{"compound": "InSb(P2O7)2", "space_group": "#33", "method": "DFT-r2SCAN", "frequency of the highest polar LO mode [cm⁻¹]": 1301}
{"compound": "Ca3FeRhO6", "space_group": "R-3c", "system": "at 600 K", "method": "r2SCAN+U", "50% thermal conductivity accumulation frequency at 100 nm grain size [cm⁻¹]": 96, "90% thermal conductivity accumulation frequency at 100 nm grain size [cm⁻¹]": 302}
{"compound": "Ca4AsNSe", "space_group": "I4mm", "method": "r2SCAN + spin-orbit coupling", "σaa/τ at zero doping and T = 600 K [×10¹⁸ per Ω m s]": 2e-05, "σaa/τ at zero doping and T = 900 K [×10¹⁸ per Ω m s]": 0.0024, "conductivity-to-relaxation-time ratio (undoped, c direction, 600 K) [×10¹⁸ per Ω m s]": 7.6e-06, "conductivity-to-relaxation-time ratio (undoped, c direction, 900 K) [×10¹⁸ per Ω m s]": 0.00087}
{"compound": "NaBa3BiO6", "space_group": "R-3c", "method": "DFT-r2SCAN", "electronic dielectric constant": 3.96, "lattice contribution to the static dielectric constant": 11.2, "refractive index": 1.99, "refractive index anisotropy (Δn)": 0.039, "below-bandgap Fresnel reflectance": 0.109, "αel [Å³ per formula unit]": 22.6}
{"compound": "fluorite calcium fluoride", "system": "at 600 K", "method": "DFT-r2SCAN", "median free path of the heat carriers [nm]": 4.0, "median velocity of the phonons responsible for heat conduction [km s⁻¹]": 3.6, "median τph (heat carriers) [ps]": 0.98}
{"compound": "aluminum niobate", "space_group": "#12", "system": "hole transport", "method": "r2SCAN + spin-orbit coupling", "remark": "The holes are so heavy that they may hop rather than move in bands, which the calculation assumes", "S at carrier concentration 1e+18 cm⁻³ and T = 300 K [μV/K]": 722, "S at carrier concentration 1e+19 cm⁻³ and T = 300 K [μV/K]": 524, "S at carrier concentration 1e+20 cm⁻³ and T = 300 K [μV/K]": 326, "S at carrier concentration 1e+21 cm⁻³ and T = 300 K [μV/K]": 130}
{"compound": "SrNb2O4", "space_group": "Pbcm", "system": "at 300 K", "method": "DFT-r2SCAN", "κL along a in a single 100 nm grain [W m⁻¹ K⁻¹]": 19, "κL along b in a single 100 nm grain [W m⁻¹ K⁻¹]": 4.9, "lattice thermal conductivity along the c axis within a single 100 nm grain [W m⁻¹ K⁻¹]": 17}
{"compound": "K6O2IBr", "space_group": "#123", "method": "r2SCAN+rVV10", "rms vibrational amplitude of bromine in the c direction at 298 K [angstrom]": 0.175, "r.m.s. amplitude of thermal vibration of Br transverse to the c-axis at T = 298 K [angstrom]": 0.181}
{"compound": "CdBe4Te5", "space_group": "#119", "method": "r2SCAN and r2SCAN+rVV10", "n (E ⊥ c)": 2.651, "index of refraction for c-polarized light": 2.694}
{"compound": "titanium trichloride", "space_group": "#15", "system": "at 600 K", "method": "r2SCAN+U+rVV10", "median free path of the heat carriers [nm]": 6.6, "median velocity of the phonons responsible for heat conduction [km s⁻¹]": 2.1, "median τph (heat carriers) [ps]": 2.7}
{"compound": "SbSeS5", "space_group": "#1", "method": "r2SCAN and r2SCAN+rVV10", "remark": "signs depend on the cell's orientation", "linear EO (Pockels) coefficient r22 [pm/V]": -8.03, "linear EO (Pockels) coefficient r33 [pm/V]": -5.42, "linear EO (Pockels) coefficient r31 [pm/V]": 4.85, "linear EO (Pockels) coefficient r43 [pm/V]": -4.61, "linear EO (Pockels) coefficient r23 [pm/V]": -4.07, "linear EO (Pockels) coefficient r42 [pm/V]": -3.72}
{"compound": "lithium peroxide", "space_group": "#187", "system": "electrons in the conduction band", "method": "r2SCAN + spin-orbit coupling", "peak thermoelectric power factor per relaxation time at 300 K [×10¹⁰ W/(m K² s)]": 14, "peak thermoelectric power factor per relaxation time at 600 K [×10¹⁰ W/(m K² s)]": 52, "peak thermoelectric power factor per relaxation time at 900 K [×10¹⁰ W/(m K² s)]": 100}